Computed values

Calculations on intermetallic Ce2Pt9Al16 (Immm) with r2SCAN yield an E_f of -1.06 eV atom⁻¹.
With r2SCAN, we obtain for the cerium copper arsenide CeCuAs2 (P4/nmm) a minimum copper–arsenic bond distance d_min of 2.50 Å, a closest As–As contact distance of 2.82 Å and a minimum cerium–arsenic bond distance d_min of 3.04 Å.